DFT-PBEsol run on hafnium zirconium titanium oxide Hf₂ZrTiO₈ (space group Cmmm, orthorhombic) finished: Debye temperature ΘD from the average sound velocity = 553.1 K
PET-OMAD-S (machine-learned potential) run on GaBP₂ (space group Cm, monoclinic) finished: polycrystalline longitudinal elastic wave velocity vl = 7.426 km/s, polycrystalline transverse sound velocity = 4.385 km/s, Debye temperature ΘD from the average sound velocity = 581.1 K
SevenNet-0 (machine-learned potential) run on NbMo2Si6 (space group C222), +2% biaxial strain in the (001) plane (remark: without LO-TO splitting) finished: highest Γ-point phonon frequency = 392 1/cm
DFT-HSE06 run on copper vanadium oxide CuV₂O₆ (space group P1̄, triclinic), uniaxial strain ∥ [001]: -1% finished: calculated E_gap = 3.5 eV
WC run on lanthanum rhodium phosphide LaRhP (space group P6₃/mmc, hexagonal) finished: calculated E_gap = 0.0 eV [experiment: LaRhP (phase not stated): band gap 0 eV (a metal, no gap)]
optB86b-vdW run on L10 VPt finished: resistivity–mean free path product in the basal plane = 7.807 10⁻¹⁶ Ω m², ρ × λ parallel to the c axis = 9.931 10⁻¹⁶ Ω m²
DFT-PBEsol run on scandium silver copper boride Sc₂Ag₄Cu₂B (space group I4/mmm, tetragonal) finished: formation energy per atom = 0.1 eV/atom
MS-B86bl run on Pb₂TeBrCl (space group C2/m, monoclinic) (remark: doubtful: it includes the strain energy of another functional's geometry) finished: alloy formation enthalpy from the R3̄m parent compounds Pb₂TeBr₂ and Pb₂TeCl₂ = -0.741 meV/atom
DFT-r2SCAN run on Cd₃Zn₂Se₃STe (space group Cm, monoclinic), uniaxial strain ∥ [010]: +1% (remark: without LO-TO splitting) finished: highest Γ-point phonon frequency = 298 1/cm
DFT-r2SCAN run on Zr3P4 (space group I-43d) (remark: without LO-TO splitting) finished: highest Γ-point phonon frequency = 328 1/cm
rVV10 run on GeSbSe₃ (space group R3̄, rhombohedral) finished: elastic constant C44 = 12.43 GPa, Poisson's ratio (Voigt–Reuss–Hill average) = 0.287
DFT-r2SCAN run on indium gold arsenide In₄AuAs₅ (space group Imm2, orthorhombic) finished: formation energy per atom = -0.2 eV/atom
DFT-r2SCAN run on La3YSc4S12 (space group Pm) finished: hole effective mass (harmonic mean over directions) = 0.500 m0
DFT-PBEsol run on Hf₄C₃N (space group Pm3̄m, cubic) finished: density of states within about 0.2 eV of the Fermi energy = 0.184 states/eV per atom
PET-OMat-S (machine-learned potential) run on Ag₂Ga₂S₃Te (space group C2, monoclinic), (010) plane strained biaxially by -0.75% finished: energy relative to the unstrained structure = 0.447 meV/atom, average in-plane stress (σxx + σyy)/2 (tensile > 0) = -0.416 GPa
DFT-HSE06 run on ordered Si₀.₁₂₅Ge₀.₈₇₅ (space group P3m1, trigonal) (remark: doubtful: it includes the strain energy of another functional's geometry) finished: formation energy per atom = 0.0 eV/atom
DFT-HSE06 run on silver lanthanum arsenide Ag₂LaAs₂ (space group P3̄m1, trigonal) finished: formation energy per atom = -0.7 eV/atom
WC run on Cr2Mn (space group Cmcm) finished: density of states within about 0.2 eV of the Fermi energy = 1.240 states/eV per atom
DFT-PBEsol run on indium gallium aluminum phosphide InGa₃Al₄P₈ (space group R3m, rhombohedral) finished: V/N = 21 Å3/atom
DFT-r2SCAN run on Ga3AlAs2Sb2 (space group R3m), +2% uniaxial strain along [1-100] finished: calculated E_gap = 0.0 eV
DFT-r2SCAN run on AuO (space group P42/mmc) finished: density ρ = 11.71 g/cm^3, average nearest-neighbor distance = 2.147 Å, unit cell dimension a = 3.362 Å, cell length c = 5.346 Å, average nearest-neighbor distance at the 4-coordinate Au site = 2.147 Å
vdW-DF-cx run on strontium calcium fluoride SrCa₂F₆ (space group P3̄1m, trigonal) finished: Voigt–Reuss–Hill shear modulus = 23.30 GPa, aggregate Young's modulus Y (VRH) = 61.95 GPa, elastic constant C11 = 109.0 GPa, elastic constant C12 = 57.60 GPa, elastic constant C13 = 50.92 GPa
PET-OMAD-S (machine-learned potential) run on scandium gallium aluminum nitride Sc₃GaAl₂N₆ (space group P3̄m1, trigonal) (remark: without LO-TO splitting) finished: highest Γ-point phonon frequency = 706 1/cm
rMS-RPBEl run on Pb₂Ge₃C (space group Cm, monoclinic), P = 4 GPa finished: density of states within about 0.2 eV of the Fermi energy = 0.120 states/eV per atom